DFT results

Task: estimate the optB88-vdW//rev-vdW-DF2 result for SiCl$_{3}$CH$_{3}$* → SiCl$_{2}$CH$_{3}$* + Cl* on Co(0001) (remark: the same calculation in rev-vdW-DF2 missed its lab check; further bonds break past the saddle).
Answer: activation barrier relative to the adsorbed reactant 0.61 eV and transition-state energy relative to the gas-phase reactant 0.03 eV